{"compound": "indium antimonide-IV", "space_group": "Cmcm", "system": "Na_In center (site 1 of 2), 1 in 12", "method": "SG4", "remark": "doubtful", "electronic DOS in a window of about ±0.4 eV centered on the Fermi energy [states/eV per atom]": 0.374}